DFT-PBEsol gives CrFeCoPb (space group F-43m) (remark: without LO-TO splitting) a top zone-centre optical mode of 220 1/cm.